[PBEsol] Nb4AlSn [I422] (remark: without LO-TO splitting): ω_max(Γ) = 393 cm-1